formula	symmetry	system	functional	remark	surface energy [J/m²]
BaIrPdIn2 intermetallic	P4/nmm	(100) surface plane, 7.0 Å film	hybrid DFT (HSE06)	doubtful: it includes the strain energy of another functional's geometry	0.82
AgPSe(100) surface	Pnma	12.3 Å film	r2SCAN+SOC	-	0.22
Ca4Pt3	R-3m	(10-11) surface, 8.3 Å film	DFT (PBEsol)	-	0.93
NbPtGe	Pnma	(001) surface, 3.7 Å film	optB88-vdW	doubtful: it includes the strain energy of another functional's geometry	1.61
WCo2Al intermetallic	P4/mmm	(110) surface plane, 5.7 Å film	DFT (r2SCAN)	-	3.03
TiNbRu2 intermetallic	P4/mmm	(110) surface plane, 4.3 Å film	PET-OMAD-S (machine-learned potential)	-	2.19
Ni2Ga2Al	P-3m1	(11-20) surface, 4.0 Å film	DFT (r2SCAN)	-	1.60
hafnium indium nitride (Hf6In2N)	P-3m1	(0001) surface plane, 15.3 Å film	DFT (PBEsol)	-	1.89
strontium gold germanide (SrAu2Ge2)	P4/nmm	(110) surface plane, 4.4 Å film	DFT (PBEsol)	-	0.83
SrCaAg intermetallic	I4mm	(100) surface plane, 3.8 Å film	DFT (LDA)	-	0.92
PtPdTe2Se2(010) surface	P2_1/c	13.0 Å film	DFT (LDA)	doubtful: it includes the strain energy of another functional's geometry	0.66
titanium cobalt nickel silicide (TiCo2NiSi2)	P2_1/m	(010) surface plane, 3.6 Å film	MACE-MPA-0 (machine-learned potential)	-	2.08
V2Pt3 intermetallic	I4/mmm	(110) surface plane, 3.8 Å film	MACE-MPA-0 (machine-learned potential)	-	2.24
Ca2Pd2Cu	Immm	(100) surface, 4.2 Å film	DFT (PBEsol)	-	1.12
Cd2OS	I-42d	(110) surface, 3.9 Å film	hybrid DFT (HSE06)	-	0.39
LaTeO4F(110) surface	C2/m	11.8 Å film	SevenNet-0 (machine-learned potential)	-	0.36
ZrInSeS(11-20) surface	R3m	5.4 Å film	r2SCAN+SOC	-	0.54
ordered In0.2Ga0.6Al0.2P(010) surface	Cm	5.9 Å film	PET-OMat-S (machine-learned potential)	-	0.76
Rh7Al3 intermetallic	C2/m	(100) surface plane, 12.8 Å film	AM05	doubtful: it includes the strain energy of another functional's geometry	2.49
strontium arsenide (Sr2As)	I4/mmm	(100) surface plane, 11.9 Å film	r2SCAN+D4	-	0.53
beta-dicobalt diphosphate(110) surface	-	5.0 Å film	DFT (r2SCAN)	doubtful: the cell's symmetry or starting geometry may have kept it from a lower structure	0.60
Ag7In3 intermetallic	C2/m	(100) surface plane, 21.9 Å film	WC	doubtful: it includes the strain energy of another functional's geometry	1.00
W4Mo	I4/m	(100) surface, 10.6 Å film	DFT (PBEsol)	-	3.95
strontium copper nickel fluoride (SrCuNiF6)	C2	(100) surface plane, 10.8 Å film	DFT (r2SCAN)	-	0.56
LaGa4Al intermetallic	Cmcm	(110) surface plane, 12.9 Å film	SevenNet-0 (machine-learned potential)	-	0.59
VW intermetallic	P4/nmm	(101) surface plane, 8.2 Å film	MS-B86bl	doubtful: it includes the strain energy of another functional's geometry	3.33
InBi	Pmmn	(010) surface, 11.3 Å film	HISS+SOC	doubtful: it includes the strain energy of another functional's geometry	0.30
Sc3Au2Cu	P4/mmm	(110) surface, 11.7 Å film	BLYP	doubtful: it includes the strain energy of another functional's geometry	1.04
Mg4In3Ga2 intermetallic	C2/m	(100) surface plane, 9.2 Å film	DFT (r2SCAN)	-	0.60
tin selenide (SnSe3)	P2_1/m	(100) surface plane, 16.8 Å film	PET-MAD-S 1.6 (machine-learned potential)	-	0.14
potassium palladium arsenide (K4PdAs2)	R-3m	(0001) surface plane, 9.2 Å film	PET-OMAD-S (machine-learned potential)	-	0.17
Ni3CuAl2 intermetallic	P4/mmm	(110) surface plane, 4.1 Å film	hybrid DFT (HSE06)	doubtful: it includes the strain energy of another functional's geometry	1.70